Compound; Symmetry; Theory; Remark; Formation energy from the elements [eV atom⁻¹]; measured
Cd2HgZnS4; Cm; r2SCAN meta-GGA; -; -0.68; -
hafnium vanadium telluride (Hf2VTe6); C2/m; rVV10; -; -0.55; -
cesium magnesium tin sulfide (Cs2MgSnS4); I-42m; r2SCAN meta-GGA; -; -1.22; -
sodium strontium tantalum oxide (NaSr4Ta3O12); Im-3m; r2SCAN meta-GGA; -; -3.14; -
intermetallic CoCu4Ag4; I4/mmm; PET-OMat-S (machine-learned potential); not the ground state; 0.21; -
calcium lanthanum bismuth oxide (Ca2LaBiO6); C2/m; DFT (PBEsol); -; -2.45; -
ordered Mg1.5Zn0.5GaPN4; P1; DFT (PBEsol); -; -0.80; -
yttrium ruthenium zinc carbide (Y2RuZnC); P4/mmm; HSE06 hybrid DFT; -; -0.52; -
C2N4O4Se3; C2/c; optPBE-vdW; doubtful: it includes the strain energy of another functional's geometry; 0.31; -
copper molybdenum oxide (CuMoO4); P2/c; DFT (PBEsol); -; -1.53; CuMoO4 (P-1): formation enthalpy = -226.6 kcal/mol
ordered ZnS0.25Se0.75; Pmm2; HSE06 hybrid DFT; -; -0.89; -
C3H9ClSi; P21/m; r2SCAN+D3(BJ); -; -0.39; -
Fe2CoNi9; P4/mmm; DFT (PBEsol); -; -0.04; -
YCoGa5; P4/mmm; HSE06 hybrid DFT; -; -0.43; -
intermetallic Ni2PdSn2; P3m1; RPA@r2SCAN; -; -0.34; -
zinc tin sulfide (ZnSnS3); R-3; BEEF-vdW; doubtful: it includes the strain energy of another functional's geometry; -0.51; -